{"formula": "Ru(Me-amd)(CO)2 adsorbed on Ru(10-15)", "case": "Me-amd: N,N'-dimethylacetamidinate", "xc": "RPBE//rev-vdW-DF2", "remark": "the same calculation in rev-vdW-DF2 missed its lab check", "E_form (ref. Ru(s), CH4(g), NH3(g), H2O(g), H2(g)) [eV]": 7.26}